## Sc(Me-amd)3 adsorbed on Al/Sc-terminated Al3Sc(111) precovered with 6.9 CH3 per nm², 2.03 nm² cell, Me-amd: N,N'-dimethylacetamidinate
r²SCAN+rVV10//rev-vdW-DF2 results
remark: a rough estimate, and no saddle; the path's top lies elsewhere
energy to press the molecule through the layer, relative to the gas: 0.89 eV

## Os (space group P63/mmc), free-standing 1.08 nm thick (0001) film, 5 atomic layers, with 7.7 Cl atoms/nm² adsorbed in an ordered layer on the top face
RPBE on rescaled r²SCAN geometries results
remark: this method missed its lab check on elements' work functions
work function (mean of the top and bottom faces): 5.05 eV

## amorphous indium zinc oxide with an atomic In:Zn ratio of 1:2, O atom (bonded to 4 Zn; 3.32 Å from the defect) at interstitial H (charge -1; as a hydroxyl; nearest metals Zn at 2.3 Å, Zn at 2.4 Å, In at 2.8 Å, Zn at 3.0 Å and In at 3.0 Å)
LAK on r²SCAN geometries results
remark: such values missed their lab check; a learned potential made the glass; it may ionize in a larger cell; metals trap two of the electrons, and in HSE06 such forms are almost never as stable as charge +1
quadrupole coupling C_Q of ¹⁷O: 2.29 MHz

## AlH(CH3) adsorbed on Al-terminated RuAl(100) precovered with 1.9 chd per nm², 1.61 nm² cell, chd: 1,3-cyclohexadiene
rev-vdW-DF2 results
shortest bond from adsorbate Al to surface Ru: 2.54 Å
shortest bond from adsorbate Al to surface Al: 2.57 Å
shortest bond from adsorbate H to surface Al: 1.78 Å
Al-C bond length within the adsorbate: 1.98 Å
C-H bond length within the adsorbate: 1.10 Å
Al-H bond length within the adsorbate: 1.76 Å

## amorphous InGaZnO4 with 6.9 OH per nm², band of the Ga-O stretch of O bonded to Ga and Si (mixed with the antisymmetric Si-Cl stretch of Cl bonded to Si; one mode per cell) at the reacting site before the step O-Si(SiCl3)Cl2* + H2O → O-Si(SiCl3)Cl(OH)* + HCl (earlier: Si2Cl6 binds at O-H and loses Cl as HCl; SiCl3 = trichlorosilyl), 1.2 nm² cell
PBEsol results
remark: one small patch, and a learned potential made the glass
mean length of the stretching bonds: 1.809 Å

## a-InGaZnO (In:Ga:Zn = 5:1:3), O atom (bonded to 3 In and 1 Zn; 3.24 Å from the defect) at an O vacancy (charge +2; the missing O was bonded to 2 In and 2 Zn; nearest metals Zn at 2.4 Å, In at 2.6 Å, Zn at 2.6 Å, In at 2.7 Å and In at 3.3 Å)
r2SCAN results
remark: not checked against measurements; a learned potential made the glass; includes a lasting rearrangement of the glass; without the cell's charged background, about 0.2 eV higher per unit of positive charge; with the core hole its sign may differ
initial-state O 1s binding-energy shift (relative to its element's mean in the defect-free film): 0.06 eV
initial-state O 1s binding-energy shift (relative to the same atom without the defect): 0.05 eV

## isolated Os adatom on Rh(110)
transition-state theory on PBEsol results
remark: the same calculation in r2SCAN+rVV10 missed its lab check on barriers; functionals disagree on its spin
rate per path of hopping in the easiest direction (25 °C): 2.8 s⁻¹
rate per path of hopping in the easiest direction (100 °C): 640 s⁻¹
rate per path of hopping in the easiest direction (250 °C): 310000 s⁻¹
rate per path of hopping in the easiest direction (400 °C): 9.7e+06 s⁻¹

## AlN (aluminium nitride), Y_Al–H_i pair, charge 0, spin 1/2, about Cs symmetry, nucleus: Al with 4 N at 1.87 to 1.89 Å, 4.08 Å from the atom with the most spin
HSE06 results
remark: this charge is never the stable one
quadrupole coupling eQVzz/h of ²⁷Al: -1.81 MHz
field-gradient asymmetry η: 0.12
net spin on the atom (in its Voronoi cell): 0.006 electrons
net s spin on the atom (in its PAW sphere): 0.002 electrons
net p spin on the atom (in its PAW sphere): 0.003 electrons
net d spin on the atom (in its PAW sphere): 0.001 electrons

## clean GaN(10-10) surface, ordered monolayer of the thiol C2H6S (R-SH → RS* + H*, R = ethyl, H* on a surface anion), 2.43 molecules per nm², 2 per cell
r²SCAN+rVV10 on rev-vdW-DF2 geometries results
remark: not checked against measurements
reaction energy per molecule (from the uncoated surface and the gas, negative if favourable): -3.04 eV

## [Pt(C2H3O2)(OH)3(H2O)2] species in an aqueous medium, octahedral, singlet, ligand bound by 1 carboxyl O; ligand, in any protonation state: acetate
ωB97M-V/SMD//B3LYP-D4 with 12 explicit outer waters results
total intrinsic atomic orbital charge on the outer waters: 0.03 e

## 4-atom Co cluster on bare CoSi2(111), ending in a Si-Co-Si trilayer, unreacted with the surface
r²SCAN+rVV10 results
remark: this method missed its lab check; the flat form isn't level
energy of the heaped or upright form less the flat-lying form: 3.91 eV

## a-InGaZnO (In:Ga:Zn = 2:1:3), O atom (neighbours Zn at 1.95 Å (which has 4 O), Zn at 1.99 Å (4 O), Zn at 2.08 Å (4 O), In at 2.27 Å (6 O)), defect-free, quenched sample 1, 1 eV broadening, energy scale calibrated to ZnO's measured peak
r²SCAN with half a core hole results
remark: such values missed their lab check; a learned potential made the glass
onset of the O K-edge absorption (where the cross-section reaches 0.25 Mb): 531.51 eV
centroid of the O K-edge absorption (over 528 to 548 eV): 538.50 eV
peak energy of the O K-edge absorption (1st of 3 peaks): 533.3 eV
peak energy of the O K-edge absorption (2nd of 3 peaks): 536.9 eV
peak energy of the O K-edge absorption (3rd of 3 peaks): 540.4 eV

## MgO (magnesium monoxide), B_Mg–Ti_Mg pair, charge 0, spin 3/2, about C1 symmetry, nucleus: O with 5 Mg at 1.96 to 2.05 Å, 4.81 Å from the atom with the most spin
HSE06 results
remark: a state with opposed spins is lower; the ground state is unsure
net p spin on the atom (in its PAW sphere): 0.022 electrons

## gas-phase dissociative electron attachment e⁻ + AlMe2(Me-amd) → AlMe(Me-amd) + CH3⁻, Me-amd: N,N'-dimethylacetamidinato
CCSD(T)//ωB97X-D3(BJ) results
remark: not checked against measurements
thermochemical threshold energy at 0 K: 3.59 eV

## a-InGaZnO (In:Ga:Zn = 5:1:6), Ga atom (with a share of the trapped electrons; neighbours O at 1.91, 1.93 and 1.98 Å; nearest metal Zn at 2.42 Å; 1.71 Å from the defect) at an O vacancy with one H 2.0 Å away (charge -1; as H on metal; the missing O was bonded to 1 In, 1 Ga and 1 Zn; the metals nearest to the vacant site are Zn at 1.6 Å, Ga at 1.7 Å, In at 2.3 Å, Zn at 3.4 Å and In at 3.4 Å)
r2SCAN results
remark: not checked against measurements; a learned potential made the glass; it may ionize in a larger cell; metals trap two of the electrons, and in HSE06 such forms are almost never as stable as charge +1; without the cell's charged background, about 0.2 eV higher per unit of positive charge; with the core hole its sign may differ
initial-state Ga 1s binding-energy shift (relative to its element's mean in the defect-free film): -0.30 eV
initial-state Ga 1s binding-energy shift (relative to the same atom without the defect): -0.18 eV

## intermetallic Cu2Al3 (space group P-3m1), freestanding 0.43 nm (10-10) film, 4 atomic layers, both faces Al-terminated
r2SCAN results
relaxed interlayer spacing (layers 1 and 2 from the top): 1.114 Å
relaxed interlayer spacing (layers 2 and 3 from the top): 1.268 Å
relaxed interlayer spacing (layers 3 and 4 from the top): 1.114 Å